First-principles data

Formula, System, Functional, Remark, "Core-level C 1s binding-energy shift (relative to C bonded to 2 H, O and C in gaseous Si(OEt)4) [eV]"
a-SiO₂ with CH₃ bonded to surface Si at 4.1 groups/nm², "C atom (in a molecule with no bond to the surface; bonded to 2 H, O and C; one of 4 alike) of intact adsorbed Si(OEt)4, coverage 0.69 per nm²", PBEsol ΔSCF on r2SCAN+rVV10 geometries, "not checked against measurements; one small patch, and a learned potential made the glass", -1.08